Crystal & Space group & Case & Method & Result \\
\hline
K2Rb2SeSO6 & P3m1 & - & r2SCAN & highest zone-centre vibration of the computed cell 959.8 cm⁻¹ \\
Mo3SSe4Te & Cm & -3.6% biaxial strain in the (100) plane & r2SCAN & theoretical smallest direct gap 1.390 eV \\